| crystal | case | theory | remark | ⁶⁷Zn NMR quadrupolar coupling parameter C_Q [MHz] | electric field gradient asymmetry parameter |
|---|---|---|---|---|---|
| amorphous InGaZnO4 | Zn atom (with a share of the trapped electrons; neighbours O at 1.95, 2.00 and 2.14 Å; nearest metal Zn at 2.48 Å; 3.54 Å from the defect) at interstitial H (charge -1; as a hydroxyl; nearest metals Zn at 2.3 Å, In at 2.4 Å, Zn at 2.4 Å, Zn at 2.5 Å and Zn at 2.8 Å) | r2SCAN meta-GGA | such values missed their lab check; a learned potential made the glass; it may ionize in a larger cell; metals trap two of the electrons, and in HSE06 such forms are almost never as stable as charge +1; includes a lasting rearrangement of the glass | 19.1 | 0.80 |